{"formula": "alpha-beryllium oxide", "case": "As on the O site, charge -1, no free-carrier scattering, 1e20 defects/cm³", "xc": "PBEsol (partly with r²SCAN force constants) + T-matrix and Boltzmann transport", "remark": "the same calculation in r2SCAN missed its lab check on dopants that give free carriers; the defect's scattering is probably a little low; the change in the bonds probably reaches beyond the atoms calculated", "mean phonon-defect scattering rate (3 THz) [ns⁻¹]": 7.7, "mean phonon-defect scattering rate (4 THz) [ns⁻¹]": 71, "mean phonon-defect scattering rate (6 THz) [ns⁻¹]": 230, "mean phonon-defect scattering rate (8 THz) [ns⁻¹]": 140, "mean phonon-defect scattering rate (12 THz) [ns⁻¹]": 140, "mean phonon-defect scattering rate (16 THz) [ns⁻¹]": 160}
{"formula": "GeH4 adsorbed on bare amorphous InGaZnO4", "case": "coverage 0.86 per nm², intact", "xc": "r²SCAN+rVV10", "remark": "not checked against measurements; one small patch, and a learned potential made the glass", "adsorption energy (negative if bound) [eV]": -0.64}
{"formula": "unsupported 8-cation-layer (011) slab cleaved from ferroelectric o-Hf0.5Zr0.5O2 (Pca21)", "case": "polar axis c, Hf and Zr in alternate planes, with 1 NH3 taken up on each face per 37 Å² cell", "xc": "LDA on r²SCAN+rVV10 geometries", "remark": "not checked against measurements; includes the effect of the field from its faces' net charge; it may have no barrier to the lower form; only metastable", "excess energy per surface area (mean of both faces, relative to the crystal and free NH3 at 0 K) [J/m²]": 1.220, "energy relative to the bulk monoclinic (P21/c) phase and free NH3 at 0 K [meV per cation]": 400.1}
{"formula": "Al2O3-covered GaN(0001)", "case": "O vacancy (charge +2; 3.6 Å into the amorphous Al2O3 from the interface at the Ga face (0001) of GaN; nearest its centre are O at 2.1 Å, Al at 2.1 Å and Al at 2.1 Å) in a stack", "xc": "PBEsol on HSE06 geometries", "remark": "atoms' shifts narrowly missed their lab check; one small model of the interface; the glass has partly ordered; includes a wider rearrangement of the stack", "initial-state O 1s binding-energy shift caused by the defect (one atom 2.1 Å from the defect's centre) [eV]": 1.33, "initial-state Al 2p binding-energy shift caused by the defect (one atom 2.1 Å from the defect's centre, the lower in value of 2 sorts there) [eV]": 0.65, "initial-state Al 2p binding-energy shift caused by the defect (one atom 2.1 Å from the defect's centre, the higher in value of 2 sorts there) [eV]": 1.18, "initial-state O 1s binding-energy shift caused by the defect (one atom 2.3 Å from the defect's centre, the lower in value of 2 sorts there) [eV]": 0.80, "initial-state O 1s binding-energy shift caused by the defect (one atom 2.3 Å from the defect's centre, the higher in value of 2 sorts there) [eV]": 1.07, "initial-state O 1s binding-energy shift caused by the defect (one atom 2.5 Å from the defect's centre) [eV]": 0.53}
{"formula": "gaseous Zn(O2CH)", "case": "name: (formato)zinc", "xc": "ωB97M-V//ωB97X-D3(BJ)", "Zn 4s share of the orbital emptied by vertical ionization [%]": 67, "O 2p share of the orbital emptied by vertical ionization [%]": 17, "share of the orbital emptied by vertical ionization that lies outside the free atoms' occupied shells [%]": 11, "root-mean-square radius of the orbital emptied by vertical ionization [Å]": 1.8}
{"formula": "otherwise H-covered Si(111)", "case": "band of the symmetric Si-Cl stretch of Cl bonded to Si (mixed with the Si-Si stretch of SiH bonded to two Cl and Si; one mode per cell) at the reacting site after the step SiH2Cl2(g) → SiHCl2* + H* (at two neighbouring top atoms (bare Si and bare Si)), 1.2 nm² cell", "xc": "rev-vdW-DF2", "remark": "the product may have lower forms", "mean length of the stretching bonds [Å]": 2.072}
{"formula": "a-Al2O3 with 7.2 F/nm²", "case": "reaction Ru(tmm)(CO)3 → Ru(tmm)(CO)2* + CO (Ru(tmm)(CO)3 = tricarbonyl(trimethylenemethane)ruthenium), 1.11 nm² cell", "xc": "ωB97M-V//r²SCAN+rVV10", "remark": "not checked against measurements; one patch of a glass that a learned potential made; the slab has a lower form", "reaction energy (from the separated reactants to the adsorbed products) [eV]": 0.17, "reaction energy (from the separated reactants to the separated products) [eV]": 0.34, "desorption energy of the gaseous product [eV]": 0.17}
{"formula": "atomic Al on W(110)", "xc": "rev-vdW-DF2", "shortest bond from adsorbate Al to surface W [Å]": 2.58}
{"formula": "amorphous oxide of Ga and Zn in the atomic ratio 1:1", "case": "Ga atom (neighbours O at 1.83, 1.83, 1.84 and 1.87 Å; nearest metal Zn at 3.10 Å; 2.27 Å from the defect) at interstitial H (charge +1; as a hydroxyl; nearest metals Ga at 2.3 Å, Zn at 2.3 Å, Ga at 2.4 Å, Ga at 2.6 Å and Zn at 2.8 Å)", "xc": "LAK on r²SCAN geometries", "remark": "such values missed their lab check; a learned potential made the glass", "quadrupole coupling C_Q of ⁷¹Ga [MHz]": 4.7, "field-gradient asymmetry η": 0.62}
{"formula": "rutile-phase TiO2", "case": "(100) film at -2% biaxial strain, space group Pnnm", "xc": "r²SCAN+rVV10", "remark": "not checked against measurements", "share of O in the valence band edge": 0.94, "share of Ti in the valence band edge": 0.06, "share of Ti in the conduction band edge": 0.95, "share of O in the conduction band edge": 0.05}
{"formula": "hydroxylated monoclinic HfO2(-111), with 2.3 terminal OH and 2.3 bridging OH per nm²", "case": "band of the W-O stretch of O bonded to W (mixed with the bend of OH bonded to two Hf; one mode per cell) at the reacting site after the step O-H* + WF6 → O-WF5* + HF, 1.3 nm² cell", "xc": "PBEsol", "remark": "not checked against measurements; the product may have lower forms", "infrared intensity (per cell, field normal to the surface) [km/mol]": 1.0}
{"formula": "Ni(CH3N(CH3)CH2CHN(CH3)CH3)Cl2 adsorbed on Ni(111)", "xc": "rev-vdW-DF2", "remark": "this method missed its lab check; some starts fell apart, so it may be short-lived", "formation energy (against Ni(s), CH4(g), NH3(g), HCl(g) and H2(g)) [eV]": 2.95}
{"formula": "Sc-doped wurtzite AlN with Sc on 50% of cation sites", "case": "(0001) film at +1% biaxial strain, one quasi-random Al24Sc24N48 cell, single domain", "xc": "r²SCAN+rVV10", "clamped-ion piezoelectric constant e33 [C/m²]": -0.24, "internal-strain part of the piezoelectric constant e33 [C/m²]": 4.71, "clamped-ion elastic constant C33 [GPa]": 314}
{"formula": "first intermediate in the aqueous cleavage of the Si-O bond of Si(OSiH3)(OH)F-OSiH3 (a cluster model of SiO2) by acid hydrolysis with H3O⁺", "case": "3 further explicit waters, etchant at 1 mol/L, associative path; at this point: adduct", "xc": "B3LYP-D4/C-PCM", "Si-O distance (bond to the leaving group) [Å]": 1.642}
{"formula": "cubic cobalt disilicide (CoSi2)", "sg": "Fm-3m", "case": "Ag on the Si site", "xc": "PBEsol", "remark": "not checked against measurements", "formation energy relative to that of Ag's most stable site (extreme Co-rich limit, where a native defect costs no energy) [eV]": 0.36, "formation energy relative to that of Ag's most stable site (extreme Si-rich limit, where a native defect costs no energy) [eV]": 1.64, "formation energy relative to that of Ag's most stable site (chemical potentials midway between their two extremes) [eV]": 1.00}
{"formula": "dipolar dissociation (DD) channel e⁻ + TiF(NH2) → F⁻ + [Ti(NH2)]⁺ + e⁻ (gas phase)", "xc": "B2GP-PLYP-D3(BJ)//ωB97X-D3(BJ)", "remark": "not checked against measurements", "thermochemical threshold energy at 0 K [eV]": 9.38}
{"formula": "interstitial hydrogen near the interface between HfO2 and Si(001)", "case": "7.9 Å into the Si from interface 2, the lower (001) face of Si against HfO2, bonded to 2 Si at charge +1, bonded to 1 Si at charge -1", "xc": "r2SCAN", "remark": "one site in one model; its depth differs with its charge; the same calculation in HSE06 missed its lab check", "transition level above valence band of Si (+1/-1) [eV]": 0.57}
{"formula": "TiSi", "sg": "Pnma", "case": "C on Si's site", "xc": "r2SCAN", "relaxation volume (192-site supercell) [Å³]": -11.0, "distance from the defect atom to the nearest Si atom [Å]": 2.32, "Bader charge of the C defect atom [e]": -1.77}
{"formula": "hydroxylated β-Ga2O3(010) surface with 5.8 terminal and 5.8 bridging OH groups per nm²", "case": "surface O atom (bonded to H and Ga, and to Mo of the adsorbate; 0.4 Å below the adsorbate-free surface's top heavy atom; one of 2 alike) beside the adsorbed product of the step O-H* + MoO2Cl2 → O-MoO2Cl* + HCl, coverage 0.73 per nm²", "xc": "r²SCAN+rVV10", "remark": "the product may have lower forms", "bond length O-H [Å]": 0.96, "bond length O-Ga [Å]": 1.91, "bond length O-Mo (to the adsorbate) [Å]": 2.28}
{"formula": "tetragonal P4mm BaTiO3(001) slab between two Ru-terminated RuAl(001) contacts held at the same potential", "case": "16 cation planes thick, ending in TiO2 below and BaO above, CsCl-type RuAl strained to fit the film, abrupt single-domain model, at the top electrode", "xc": "PBEsol with a finer k-mesh on r²SCAN+rVV10 geometries", "remark": "the same calculation in r2SCAN+rVV10 missed its lab check; the electrode is strained by up to 5.9%; carriers spilled into the film in r2SCAN+rVV10, so barriers and fields reflect a pinned band edge, not the interface; includes any change in the interface's bonding", "change in the electron barrier on polarization switching (pointing away from the electrode minus toward it) [eV]": 0.04}
{"formula": "Mo(110), with half a layer of O in threefold hollows (2×1)", "case": "surface Mo atom (bonded to O and 10 Mo, and to N of the adsorbate; 1.1 Å below the adsorbate-free surface's top heavy atom) beside the adsorbed product of the step N2H4 → NHNH2* + H* (N2H4 dissociates at a bond to H), coverage 0.89 per nm²", "xc": "r²SCAN on r²SCAN+rVV10 geometries", "remark": "the product may have lower forms", "Bader charge of Mo (ground state) [e]": 0.51, "Bader charge of Mo (with the core hole, counting its charge) [e]": 0.07}
{"formula": "near-interface Si_C in SiO2/4H-SiC (polar faces)", "case": "3.8 Å into the 4H-SiC from interface 1, the Si face, (0001), of 4H-SiC against SiO2, at a site bonded to 4 Si", "xc": "r2SCAN", "remark": "one site in one model; the same calculation in HSE06 missed its lab check", "transition level above valence band of 4H-SiC (+1/0) [eV]": 0.02}
{"formula": "Σ35 (513)[11-2] symmetric tilt grain boundary in fluorite NiSi2", "xc": "r2SCAN", "remark": "a lower structure may exist", "radius of the largest interstitial hole, to the nearest nucleus [Å]": 2.33}
{"formula": "process InCl2(NH3)(g) + e⁻ → InCl(NH3)(g) + Cl⁺(g) + 2e⁻", "xc": "r²SCAN-D4//ωB97X-D3(BJ)", "remark": "not checked against measurements", "thermochemical threshold energy at 0 K [eV]": 15.52}
{"formula": "L12 Ni3Ge", "sg": "Pm-3m", "case": "r2SCAN structure", "xc": "HSE06 + Boltzmann transport with a constant mean free path", "remark": "the same calculation in r2SCAN missed its lab check; the mean Hall coefficient's sign depends on the scattering that is assumed", "ordinary weak-field Hall coefficient at 295 K (negative if electron-like) [×10⁻¹⁰ m³/C]": 1.11}
{"formula": "KNb4O5F", "sg": "P4/mmm", "case": "r2SCAN structure", "xc": "r²SCAN with spin–orbit coupling", "product ρλ of resistivity and mean free path (constant mean free path, along a) [×10⁻¹⁶ Ω m²]": 24.9, "product ρλ of resistivity and mean free path (constant mean free path, along c) [×10⁻¹⁶ Ω m²]": 185, "product ρλ of resistivity and mean free path (constant mean free path, from the conductivity's mean over directions) [×10⁻¹⁶ Ω m²]": 35.0}
{"formula": "polar orthorhombic (Pca21) ZrO2 with In on 6.25% of the cation sites and compensating vacancies on 1.56% of the O sites", "case": "(111) film at 0% biaxial strain, one quasi-random Zr30In2O63 cell, single domain, axis 1 the long one and 3 along the polarization as counted from fluorite", "xc": "LDA", "remark": "not checked against measurements", "piezoelectric constant e33 [C/m²]": -1.53, "piezoelectric constant e31 [C/m²]": -1.02, "piezoelectric constant e32 [C/m²]": -1.48, "piezoelectric constant e15 [C/m²]": -0.09, "piezoelectric constant e24 [C/m²]": 0.74}
{"formula": "a-In–Ga–Zn–O with cation ratio In:Ga:Zn = 3:1:2", "case": "O atom (bonded to 1 In and 3 Zn; 3.95 Å from the defect) at an O vacancy (charge +2; the missing O was bonded to 2 In and 1 Ga; nearest metals In at 2.3 Å, In at 2.4 Å, Ga at 2.6 Å, Zn at 3.4 Å and Ga at 3.5 Å)", "xc": "HSE06 on r²SCAN geometries", "remark": "such values missed their lab check; a learned potential made the glass; the sign means little, as η is near 1", "quadrupole coupling C_Q of ¹⁷O [MHz]": 2.95}
{"formula": "a-In–Ga–Zn–O with cation ratio In:Ga:Zn = 1:2:1", "case": "O atom (neighbours Ga at 1.86 Å (which has 4 O), Zn at 1.97 Å (4 O), Ga at 2.14 Å (5 O), In at 2.37 Å (6 O)), defect-free, quenched sample 3, 1 eV broadening, energy scale calibrated to ZnO's measured peak", "xc": "r²SCAN with half a core hole", "remark": "such values missed their lab check; a learned potential made the glass", "onset of the O K-edge absorption (where the cross-section reaches 0.25 Mb) [eV]": 532.07, "centroid of the O K-edge absorption (over 528 to 548 eV) [eV]": 538.91, "peak energy of the O K-edge absorption (1st of 3 peaks) [eV]": 535.9, "peak energy of the O K-edge absorption (2nd of 3 peaks) [eV]": 540.2, "peak energy of the O K-edge absorption (3rd of 3 peaks) [eV]": 545.3}
{"formula": "gas-phase dissociative ionization e⁻ + IrCp(CO)(NH3) → IrCp(CO)⁺ + NH3 + 2 e⁻", "xc": "ωB97M-V//ωB97X-D3(BJ)", "remark": "not checked against measurements", "thermochemical threshold energy at 0 K [eV]": 8.40}
{"formula": "HfS2 (top)/ZrS2 (bottom) bilayer with antiparallel alignment and AbC BaC stacking", "case": "sites lettered from the bottom, anions in capitals, strained to a common lattice", "xc": "optB86b-vdW", "remark": "not checked against measurements; sensitive to the choice of valence shells", "energy relative to AbC AcB stacking [meV per unit cell]": 2.33, "interlayer spacing between the facing atomic planes [Å]": 3.017}
{"formula": "an O vacancy in amorphous In-Zn oxide (In:Zn = 1:1)", "case": "162-atom sample no. 4", "xc": "HSE06 (relaxed in HSE06) + transition-state theory with r²SCAN prefactors", "remark": "a learned potential made the glass; not checked against measurements; the highest saddle's energy is only estimated", "activation energy of the defect's diffusivity (charge +2, 100 to 400 °C) [eV]": 1.44, "log10 of the diffusivity's Arrhenius prefactor in cm²/s (charge +2, 100 to 400 °C)": -1.2}